compound & space group & theory & result \\
\hline
NiV2Te2O10 & P-1 & r²SCAN+U & theoretical volume deformation potential a$_V$ of the bandgap 1.80 eV; pressure derivative of the band gap -27.6 meV per GPa; theoretical change in the minimum direct gap per unit volumetric strain 1.67 eV; magnetic moment enhancement for a volume increase of 1% 0.01 % \\
In$_2$MgC$_2$ & P$\bar{3}$m1 & DFT (r2SCAN) & theoretical volume deformation potential a$_V$ of the bandgap -4.18 eV; pressure derivative of the band gap 46.2 meV per GPa; theoretical change in the minimum direct gap per unit volumetric strain -4.18 eV \\
Ti$_2$Si$_2$O$_7$ & C2/m & DFT (r2SCAN) & theoretical volume deformation potential a$_V$ of the bandgap 1.28 eV; pressure derivative of the band gap -7.9 meV per GPa; theoretical change in the minimum direct gap per unit volumetric strain 1.29 eV; magnetic moment enhancement for a volume increase of 1% 0.33 % \\
Pb$_3$AsI$_3$ & P2$_1$/m & r²SCAN+rVV10 & theoretical volume deformation potential a$_V$ of the bandgap 0.63 eV; pressure derivative of the band gap -27.0 meV per GPa; theoretical change in the minimum direct gap per unit volumetric strain 0.60 eV \\
AlGeO$_3$ & P$\bar{3}$1m & DFT (r2SCAN) & theoretical volume deformation potential a$_V$ of the bandgap -12.11 eV; pressure derivative of the band gap 85.0 meV per GPa; theoretical change in the minimum direct gap per unit volumetric strain -12.11 eV \\
tetragonal MoZnSr$_2$O$_6$ & - & DFT (r2SCAN) & theoretical volume deformation potential a$_V$ of the bandgap 2.03 eV; pressure derivative of the band gap -13.6 meV per GPa \\
In5As3S3 & Cm & r²SCAN+rVV10 & theoretical volume deformation potential a$_V$ of the bandgap -2.53 eV; pressure derivative of the band gap 64.6 meV per GPa; theoretical change in the minimum direct gap per unit volumetric strain -2.53 eV \\
AlRb$_2$H$_5$ & P4/mmm & DFT (r2SCAN) & theoretical volume deformation potential a$_V$ of the bandgap -0.97 eV; pressure derivative of the band gap 48.3 meV per GPa; theoretical change in the minimum direct gap per unit volumetric strain -1.25 eV \\
LiNbO3-type ZnSnO3 & R3c & DFT (r2SCAN) & theoretical volume deformation potential a$_V$ of the bandgap -6.88 eV; pressure derivative of the band gap 35.6 meV per GPa; theoretical change in the minimum direct gap per unit volumetric strain -6.88 eV \\